PBE+D3(BJ) predicts that InGaSe₂ (P6₃mc) (remark: without LO-TO splitting) has a highest-frequency Γ mode without LO–TO splitting of 264 cm⁻¹.
WC predicts that silver replacing palladium in cubic Laves phase SrPd₂ (Fd3̄m) (1-in-16 replacement) has a density of states N(E) averaged over approximately E_F ± 0.4 eV of 0.431 states/eV per atom.